- ordered ZnTe0.25Se0.75 (No. 215), In substituting for Zn, 1 in 16: DFT-PBEsol (remark: doubtful: it includes the strain energy of another functional's geometry) ΔE_sub 1.02 eV
- ordered Hf0.5Zr0.5O2(110) slab (No. 88), 7.1 Å film: DFT-PBE (remark: doubtful: it includes the strain energy of another functional's geometry) specific surface energy 1.02 J/m^2
- Ga2AlNAs2 (Imm2), (010) surface, 3.8 Å film: MACE-MPA-0 (machine-learned potential) specific surface energy 0.44 J/m^2
- In2Al2Sb3N (No. 35): MS2 (remark: doubtful) electronic DOS in a window of about ±0.4 eV centered on the Fermi energy 0.245 states/eV per atom
- Cd5HgS5Se (P31m), As substituting for S (next to 4 Cd), 6.67% As: DFT-PBEsol (remark: doubtful: the moment doesn't fit the electron count, so bands are partly filled on this k-mesh) M_tot per cell 0.500 μ_B, largest on-site spin moment 0.110 μ_B
- SnSi2Ge3 (No. 156): DFT-PBEsol (remark: doubtful) electronic DOS in a window of about ±0.2 eV centered on the Fermi energy 0.062 states/eV per atom
- Pt2Te3 (platinum telluride) (No. 12), neutral antisite Te on the Pt sublattice (next to 3 Pt and 3 Te), 30-atom cell, Pt-rich: SCAN (remark: doubtful: it includes the strain energy of another functional's geometry) formation enthalpy 2.58 eV
- HfPtS2Se2 (Pm), sheet, 2 layers: PBE0@PBE (remark: doubtful) electron affinity (EA) 4.33 eV
- zinc germanium nitride (No. 160), C substituting for N (next to 3 Ge and 1 Zn), 1 in 14: DFT-PBE ΔE_sub 1.10 eV
- pyrite-type CdS2(001) slab, 15.7 Å film: SCAN (remark: doubtful: the k-points may have missed a band edge, or a crossing of bands) electron affinity (EA) 3.51 eV
- Sc3In2GaN6 (scandium indium gallium nitride) (No. 12): DFT-HSE06 theoretical VBM–CBM gap 3.03 eV
- CdI2-type hafnium diselenide, 2D sheet, 3 layers: r2SCAN+D3(BJ) cleaving energy 0.36 J/m^2
- In3GaAs2Sb2 (Pm): DFT-PBEsol electronic DOS in a window of about ±0.4 eV centered on the Fermi energy 0.097 states/eV per atom
- Rb4HCl3 (No. 123): DFT-PBEsol directionally averaged hole effective mass (harmonic mean) 1.838 m_0, Voigt–Reuss–Hill shear modulus 8.42 GPa, VRH Young's modulus 21.43 GPa, elastic stiffness constant C11 26.42 GPa, elastic stiffness constant C12 15.92 GPa
- VNiSi (F-43m), Nb substituting for V, 1 in 8: DFT-PBE (remark: doubtful) electronic DOS in a window of about ±0.4 eV centered on the Fermi energy 0.941 states/eV per atom, spin polarization near the Fermi level 69.29 %
- SnS2 (I-42d), (110) surface, 9.7 Å film: DFT-PBEsol theoretical VBM–CBM gap 1.48 eV; vs measured: SnS2 (P-3m1): band gap = 2.1 eV (n-type)
- TaMoS4 (tantalum molybdenum sulfide) (No. 187), Cr substituting for Mo, under +1% of biaxial strain in the (0001) plane, 1 in 4: DFT-PBE (remark: doubtful: it includes the strain energy of another functional's geometry) ΔE_sub 1.01 eV
- TaVO4 (tantalum vanadium oxide) (No. 65), (100)-oriented surface, 6.6 Å film: vdW-DF work function φ 4.44 eV
- ThCr2Si2-type Rh2BaAs2(101) slab, 11.5 Å film: DFT-r2SCAN electronic DOS in a window of about ±0.2 eV centered on the Fermi energy 0.459 states/eV per atom
- ScTiN2 (scandium titanium nitride) (No. 59), In substituting for Ti, 1 in 8: SevenNet-l3i5 (machine-learned potential) ΔE_sub 5.00 eV
- Ni2GaAs (nickel gallium arsenide) (No. 26), (010)-oriented surface, 5.7 Å film: DFT-PBEsol specific surface energy 1.57 J/m^2
- ZnMg3Si4O12 (No. 5): SevenNet-0 (machine-learned potential) V/N 14.4 Å³/atom
- hexagonal close-packed technetium(0001) slab, 4.4 Å film: DFT-PBE specific surface energy 2.24 J/m^2
- TaNb4Ru5 (C2/m), (100) surface, 13.2 Å film: DFT-PBEsol electronic DOS in a window of about ±0.2 eV centered on the Fermi energy 0.681 states/eV per atom
- cobalt(II) telluride(11-20) slab (No. 194), 3.9 Å film: DFT-PBE specific surface energy 0.24 J/m^2
- K-Bi compound KBi2 (No. 227), Cs substituting for K, 1 in 8: PET-OMat-S (machine-learned potential) ΔE_sub 0.02 eV
- In6P5As (No. 8): PET-MAD-S 1.6 (machine-learned potential) minimum optical phonon frequency ω_min at the Γ point (imaginary modes negative) 51.96 cm-1
- Si7C (No. 215), N substituting for C, 1 in 4: DFT-PBE ΔE_sub -0.05 eV
- TaWS2Se2 (P3m1), neutral Ta vacancy, 24-atom cell, from the pure elements: DFT (LDA) (remark: doubtful: it includes the strain energy of another functional's geometry) formation enthalpy 4.61 eV
- ZrHfLaNaO6 (No. 82): DFT-PBE heat of formation -3.21 eV/atom
- WMoGe2Si2 (Cmmm), (100) surface, 4.7 Å film: PET-OMAD-S (machine-learned potential) specific surface energy 1.88 J/m^2
- scheelite-type silver perrhenate: DFT (LDA) (remark: doubtful: it includes the strain energy of another functional's geometry) heat of formation -1.51 eV/atom; vs measured: formation enthalpy = -736.38 kJ/mol